We ran r2SCAN on the complex formed by substitutional calcium on the gallium site and beryllium at an interstitial site in hexagonal GaN (in the q = +1 charge state) (remark: such values missed their lab check) and found that its initial-state shift in N 1s core-electron binding energy (ΔCEBE) from its perfect-crystal value, for a single atom 0.4 Å from the defect center is 0.27 eV, its initial-state N 1s core-level binding-energy shift relative to the perfect crystal, averaged over 2 atoms 3.0 Å from the defect center is 1.06 eV, its N 1s binding energy shift from the defect-free crystal in the initial-state approximation, for one atom 3.3 Å from the defect centre (lower value of 2 site types at this distance) is -0.65 eV, its initial-state N 1s core-level shift (CLS, binding-energy scale) from pristine bulk for one atom in the shell 3.3 Å from the defect center, higher in value of the shell's 2 site classes is 0.47 eV, its initial-state N 1s core-level binding-energy shift relative to the perfect crystal, averaged over 2 atoms 3.5 Å from the defect center is -0.78 eV and its initial-state shift in N 1s core-electron binding energy (ΔCEBE) from its perfect-crystal value, for a single atom 4.5 Å from the defect center is 0.55 eV.